Simulation summary

HSE06 (relaxed in HSE06) gives one added water molecule (whole or as two hydroxyls) in amorphous In-Ga-Zn oxide (In:Ga:Zn = 3:1:2) (at a site beside a void where it rests at charge 0 as two hydroxyls, with O bonded to Zn at 2.06 Å, In at 2.14 Å, and O bonded to Ga at 1.96 Å, In at 2.34 Å, Fermi level at the conduction band minimum, against water vapour) (remark: a learned potential made the glass; not checked against measurements, and a related check on crystals missed; without dispersion; one site in one model) a formation energy (charge 0) of -0.74 eV.
r²SCAN+rVV10//rev-vdW-DF2 gives Ti(CH3NCH2)(N(CH3)2) adsorbate on the N/Ti-terminated (100) surface of TiN (remark: the same calculation in rev-vdW-DF2 missed its lab check) a formation energy (against Ti(s), CH4(g), NH3(g) and H2(g)) of 2.25 eV.
r²SCAN+rVV10//rev-vdW-DF2 predicts that TiCpCl2 adsorbed on Si-terminated C54-TiSi2(111) precovered with 18.4 Si per nm² (slab area 1.36 × 10⁻¹⁴ cm² per cell) (remark: the same calculation in rev-vdW-DF2 missed its lab check on clean surfaces; the surface itself rearranges; the layer rearranges into a lower form than its reference; an adsorbed state may be short-lived; the layer is metastable) has a formation energy (against Ti(s), CH4(g), HCl(g) and H2(g)) of 0.85 eV and a change in adsorption energy from the clean surface (positive if weaker) of -0.89 eV.
RPBE//rev-vdW-DF2 predicts that SiHF2 adsorbed on Si-terminated IrSi(011) (axes b < a < c) (remark: the same calculation in rev-vdW-DF2 missed its lab check) has a formation energy (against HF(g), SiH4(g) and H2(g)) of -3.19 eV.